| crystal | space group | system | method | remark | result |
|---|---|---|---|---|---|
| FeRhPd | P4/nmm | - | PET-OMat-S (machine-learned potential) | - | bulk modulus B 273 GPa |
| Y4PtIn3 | P4/mmm | (110) surface, 7.5 Å film | r²SCAN | - | workfunction 3.63 eV |
| La5NS4 | R-3m, rhombohedral | (010) slab, 7.9-Å-thick slab | HSE06 | - | DOS within ~0.2 eV of E_F 0.485 states/eV per atom |
| Sn2Al3PtCa3 | P-62m, hexagonal | - | r2SCAN+SOC | - | DOS within ~0.2 eV of E_F 0.371 states/eV per atom |
| Si4C3Sn | R3m, rhombohedral | (11-20) slab, 5.0-Å-thick slab | PET-OMat-S (machine-learned potential) | - | specific surface energy 1.36 J m-2 |
| Ca4Fe4P4CN3 | I4mm | - | PET-OMat-S (machine-learned potential) | - | formation energy per atom -0.84 eV per atom |
| Zr3HfO8 | I-42m, tetragonal | - | r²SCAN | - | calculated largest gap near E_F 4.691 eV; calculated occupied-unoccupied gap 4.691 eV |
| Ni2PtCo | I-4m2, tetragonal | Ni_Pt⁰ center, 32-atom cell, chemical potentials of the pure elements | r²SCAN | - | formation energy E_f 0.57 eV |
| Al2GaLa5 | I4/mcm, tetragonal | Sn_Al center, site fraction 1/8 | HSE06 | doubtful: the cells may differ in a second way, such as a distortion that only some of them made, so their differences needn't come from the stated change | DOS within ~0.4 eV of E_F 0.760 states/eV per atom |
| In2AgMnSe4 | I-42m, tetragonal | Sb_Se center, site fraction 1/16 | r2SCAN+rVV10 | - | DOS within ~0.4 eV of E_F 0.263 states/eV per atom; degree of spin polarisation around E_F -30.01 %; total spin magnetic moment of the cell 18.87 μB; max. atomic spin moment m_s 4.394 μB |
| HNiOCl | Cm, monoclinic | Pd_Ni center, site fraction 1/9 | HISS | - | calculated largest gap near E_F 4.168 eV; calculated occupied-unoccupied gap 4.168 eV; total spin magnetic moment of the cell 14 μB; max. atomic spin moment m_s 1.742 μB |
| ε-In2S3 | - | Te_S center, site fraction 1/24 | LDA | doubtful: it includes the strain energy of another functional's geometry | substitution energy E_sub 1.25 eV |